First-principles data

Task: estimate the r2SCAN meta-GGA result for the (001) surface of PbHg3CdZn4Sn3O16 [P1].
Answer: surface formation energy 0.78 J/m^2

Q: What does r2SCAN with HSE06 band edges give for a Cu/BeTe(001) stack (remark: this method failed a lab check: a barrier's change between two contacts on one III–V crystal; this method failed a lab check: a barrier's change between two nitrides or other such compounds on Si or Ge)?
A: The Schottky barrier height for electrons is 1.77 eV and the Schottky barrier height for holes is 0.641 eV.